DFT results

- RuSi in Pm-3m, under a constant hydrostatic pressure of 8 GPa, in tension along [111], other stresses relaxed, stress and strain counted from the hydrostatic state: DFT (r2SCAN) ΔV/V0 at 1% tensile strain 0.3 %, ΔV/V0 at 2.5% tensile strain 0.8 %, ΔV/V0 at 5% tensile strain 1.7 %, ΔV/V0 at 7.5% tensile strain 2.8 %
- α-gallium(III) nitride, chromium-for-gallium substitution (Cr_Ga), charge q = 0, 2S = 3, n_def = 1×10²⁰ cm⁻³, direction-averaged: r2SCAN + T-matrix and Boltzmann transport (remark: this method missed its lab check; leaves out scattering by the defect's spin or reorientation) lattice thermal conductivity (T = 300 K, boundary mean free path Λb = 20 nm) 18.8 W/(m K), lattice thermal conductivity (T = 300 K, boundary mean free path Λb = 100 nm) 45.3 W/(m K), lattice thermal conductivity (T = 300 K, boundary mean free path Λb = 1000 nm) 83.3 W/(m K)
- ZnInGaO4 in R3m, Sc on In's site, ordered model, neutral: PBEsol (partly with r2SCAN force constants) + T-matrix (remark: not checked against measurements; the real, disordered material conducts heat much less well) lowest phonon resonance frequency (sharp or broad resonance) in the scattering phase shifts 2.9 THz
- hexagonal La2O3 in P-3m1, Sn on La's site, net spin 0 μB at charge -1 and 1 μB at charge -2, in a metastable form at charge -1: DFT (r2SCAN) (remark: one charge is never the lowest (negative U); one charge would lose its carrier to a band; the host itself traps this carrier about as well; this method missed its lab check) trap level Et − Ev (−/2−) 4.25 eV, trap depth Ec − Et (−/2−) -0.02 eV
- reaction AlH(CH3)2* → AlH(CH3)* + CH3* on Al-terminated RuAl(100) precovered with 1.9 tmm per nm², 1.07 nm² cell, tmm: trimethylenemethane: optB88-vdW//rev-vdW-DF2 (remark: this method puts whole depositions too far uphill) surface reaction energy ΔE, each adsorbate in its own cell 0.39 eV
- bare monoclinic-phase ZrO2 (-111) substrate, surface O atom (bonded to 3 Zr, and to Zn of the adsorbate; 0.3 Å below the adsorbate-free surface's top heavy atom) beside the adsorbed product of the step ZnEt* → Zn* + Et* (earlier: ZnEt2 dissociates at its bond to Et), at a coverage of 0.75/nm²: r2SCAN+rVV10 (remark: the product may have lower forms) length of the shortest oxygen–zirconium bond 2.15 Å, distance from O to its farthest bonded Zr neighbor 2.35 Å, oxygen–zinc bond distance to the adsorbate 2.12 Å
- amorphous In-Zn-O with In:Zn = 1:5, O atom (bonded to 4 Zn; to 5 Zn without the defect; 3.78 Å from the defect) at interstitial H (charge -1; as a hydroxyl; nearest metals Zn at 2.4 Å, Zn at 2.4 Å, Zn at 2.4 Å, Zn at 2.6 Å and Zn at 2.7 Å): HSE06 on r2SCAN geometries (remark: such values missed their lab check; a learned potential made the glass; metals trap two of the electrons, and in HSE06 such forms are almost never as stable as charge +1; includes a lasting rearrangement of the glass) C_Q (e²qQ/h) of ¹⁷O 3.81 MHz
- monoclinic HfO2 in P21/c, Sc on Hf's site next to Y on Hf's site, charge -1, spin 1/2, about C1 symmetry, nucleus: Y with 7 O at 2.18 to 2.37 Å, part of the defect, 3.63 Å from the atom with the most spin: hybrid DFT (HSE06) (remark: this charge is never the stable one) net unpaired spin inside the atomic Voronoi polyhedron -0.001 electrons, d-orbital spin population in the atom's PAW sphere -0.001 electrons
- CH3CH2O adsorbed on C6H6-precovered Mo(110) with 1.7 C6H6 per nm², in-plane cell area 1.75 nm²: optB88-vdW//rev-vdW-DF2 (remark: the same calculation in rev-vdW-DF2 missed its lab check on clean surfaces) formation energy E_f with respect to gaseous CH4, H2O and H2 -0.15 eV
- gaseous SbCl3(py)⁻, doublet, in loosely held pieces, anion of: trichloro(pyridine)antimony: ωB97X-D3(BJ) vibrational zero-point energy 2.523 eV
- In-Ga-Zn oxide (amorphous, 4:2:3 metal atomic ratio), O atom (neighbours Ga at 1.83 Å (which has 4 O), Zn at 2.00 Å (4 O), In at 2.11 Å (5 O); 2.72 Å from the defect) at an O vacancy (charge 0; the missing O was bonded to 2 In and 2 Zn; nearest metals Zn at 1.8 Å, In at 1.9 Å, Zn at 2.1 Å, In at 2.4 Å and Ga at 3.4 Å): LAK with a full core hole on r2SCAN geometries (remark: such values missed their lab check; a learned potential made the glass) chemical shift of the O K absorption edge onset vs. the same atom with the defect absent -0.29 eV, centre-of-gravity shift of the O K-edge absorption spectrum with respect to the same atom in the defect-free cell -0.11 eV
- third transition state in the aqueous cleavage of the Si-O bond of SiF-O at a corner of the cage Si4O6, whose other corners bear H (a cluster model of SiO2) by water (helped by H3PO4), 3 further explicit waters, etchant at 1 mol/L, associative path; at this point: Si-O breaks and H transfer: ωB97M-V/SMD//B3LYP-D4 Wiberg bond index of the Si–O bond to the leaving group 0.33, intrinsic atomic orbital (IAO) charge on the Si center 1.93 e, IAO charge q(O) of the leaving atom -0.92 e
- ordered Hf0.5Zr0.5O2 in #7, lanthanum-yttrium pair (La_Zr–Y_Hf), chemically ordered alloy, most stable configuration at every charge state: DD-r2SCAN (remark: the pair may not be bound; not checked against measurements) defect relaxation volume in charge state -2 at EF = E_VBM 21.9 Å^3, defect relaxation volume in charge state -2 at EF = E_CBM 17.6 Å^3, ∂E^f/∂ε_biax, (001) plane, tensile ε > 0, q = -2, EF = VBM -405 meV/%, strain sensitivity of the charged-state formation energy at the VBM, q = -2, uniaxial tensile stress along [100], signed per unit tensile strain -65 meV/%
- bare (110)-oriented tungsten surface, surface W atom (bonded to 10 W, and to C of the adsorbate; level with the adsorbate-free surface's top heavy atom; one of 3 alike) beside the adsorbed product of the step AlMe* → Al* + Me* (earlier: AlMe3 monomer dissociates at its bond to Me, then the fragment gives Me to the face), at a coverage of 0.88/nm²: r2SCAN+rVV10 (remark: the product may have lower forms) shortest W–W bond 2.68 Å, upper end of the W–W bond-length range 3.18 Å, tungsten–carbon bond distance to the adsorbate 2.27 Å
- bare (111)-oriented rhodium surface, N atom (bonded to O and Co) of intact adsorbed Co(CO)3(NO), at a coverage of 1.01/nm²: PBEsol ΔSCF on r2SCAN+rVV10 geometries (remark: not checked against measurements; at best metastable, as a reacted form is lower) N 1s BE shift (adsorbate-free surface WF added, ref. N bound to O and Co in Co(CO)3(NO) gas) -2.82 eV
- SiF(NH2)3 + NH3 → Si(NH2)4 + HF protolysis transition state in the gas phase, via the spin-singlet route: ωB97X-D3(BJ) modulus of the imaginary frequency ω‡ 337 cm⁻¹, Hirshfeld fragment charge (first reactant) -0.25 e
- (0001)-oriented α-Al2O3 with its surface hydroxylated to 15.3 bridging OH per nm², Ti atom (in ClTi; bonded to Cl, and to 3 O of the surface) of the adsorbed product of the step O-H* + (O)2TiCl2* → (O)3TiCl* + HCl (earlier: TiCl4 binds at O-H and loses Cl as HCl, then the grafted group loses Cl as HCl to another O-H), at a coverage of 0.73/nm²: r2SCAN+rVV10 (remark: the product may have lower forms) bonded Ti–Cl distance 2.27 Å, length of the shortest bond from titanium to surface oxygen 1.78 Å, longest Ti–O(surf) bond length 1.80 Å, z coordinate relative to the highest non-hydrogen atom of the slab without adsorbate 0.7 Å
- amorphous In-Zn-O with In:Zn = 1:2, In atom (bonded to 4 O; to 5 O without the defect; 1.85 Å from the defect) at an O vacancy with one H 2.6 Å away (charge -1; as H on metal; the missing O was bonded to 2 In and 1 Zn; the metals nearest to the vacant site are Zn at 1.7 Å, In at 1.7 Å, In at 1.9 Å, In at 3.2 Å and Zn at 3.7 Å): LAK on r2SCAN geometries (remark: such values missed their lab check, which had only other elements; a learned potential made the glass; metals trap two of the electrons, and in HSE06 such forms are almost never as stable as charge +1) ¹¹⁵In quadrupolar coupling constant C_Q -126 MHz
- single interstitial Sb atom in a-W50Si20N30, starting positions at the largest voids, after relaxation, mean over sites: RPBE on r2SCAN geometries (remark: the same calculation in r2SCAN missed its lab check; a learned potential made the glass; a lower path may be missing; other atoms move most in some hops; single hops understate the barrier to diffusion) smallest single-jump activation barrier 1.51 eV
- CoSi2(111) (bare, Si-Co-Si termination), Cl atom (bonded to W) of intact adsorbed WOCl4, at a coverage of 0.91/nm²: r2SCAN ΔSCF on r2SCAN+rVV10 geometries (remark: not checked against measurements; partly dissociated, with a bond stretched by over 18%; at best metastable, as a reacted form is lower; a charge-transfer final state, so the main line may lie higher) Cl 2p3/2 binding energy shift relative to Cl bonded to W in gas-phase WOCl4 (work function of the adsorbate-free surface added) -2.68 eV, Cl 2p3/2 BE shift due to final-state effects, referenced to Cl bound to W in WOCl4 vapor (WF of the adsorbate-free surface added to the BE) -2.20 eV
- aqueous-phase oxidation of Si(SiH3)(OH)2-SiH3 (a model cluster for silicon) by HO2⁻ at the Si-Si bond, 1 M etchant, +2 explicit H2O, multi-step oxidation: ωB97M-V/SMD//B3LYP-D4 (remark: this method missed its lab check) electronic energy ΔE of the prereaction complex referenced to the free reactants -75.8 kJ/mol, electronic energy of the first saddle point (Si–O bond formation) measured from the separated reactants -52.6 kJ/mol, electronic energy of INT (adduct) relative to infinitely separated reactants -73.7 kJ/mol, Eel(TS2) − Eel(separated reactants) for Si-O bond formation, Si-Si and O-O bond cleavage and H transfer -56.1 kJ/mol, electronic energy of the product complex relative to the isolated reactants -621.4 kJ/mol
- hydrogen-passivated Si0.5Ge0.5(100)-2×1 surface with a single H bonded to every dimer atom, etch step (*Si)2(*SiH)Ge(OH) + H2O(g) + H2O(g) → (*Si)2Ge(OH)2 + *SiH2 + H2O(g) (H2O breaking the Ge-Si dimer bond, with a second H2O as the proton's relay), fourfold-coordinated Ge, initially 1.81 Å from O and 2.40/2.41/2.46 Å from its Si neighbors, 2.46 Å bond dissociates, 1.22 nm² simulation cell: r2SCAN+rVV10 (remark: one random arrangement of the alloy; the saddle may be that of another motion) Ge-O distance at the transition state (a bond that the reaction forms) 1.99 Å, O-H distance at the transition state (a bond that the reaction forms) 1.48 Å, Si-H distance at the transition state (a bond that the reaction forms) 2.32 Å, transition-state O-H bond length, shorter of the two bonds broken 1.00 Å, transition-state O-H bond length, longer of the two bonds broken 1.04 Å, scissile Ge–Si bond length in the transition structure 3.66 Å
- amorphous SiO2 surface with Si-CH3 species at an areal density of 4.1 nm⁻², surface O atom (bonded to Si; 4.1 Å below the adsorbate-free surface's top heavy atom) beside intact adsorbed OH, at a coverage of 0.69/nm²: r2SCAN+rVV10 (remark: one small patch, and a learned potential made the glass; at best metastable, as a reacted form is lower; a bond of the surface opens) bonded O–Si distance 1.65 Å
- cubic Y2O3 in Ia-3, Ca on Y's site next to N on O's site, charge +2, spin 1, on the Y site with 6 O at a mean 2.28 Å, about C1 symmetry, nucleus: Y with 5 O at 2.16 to 2.31 Å and 1 N at 2.70 Å, 2.7 Å from the atom with the most spin: PBEsol on HSE06 geometries net unpaired spin inside the atomic Voronoi polyhedron 0.016 electrons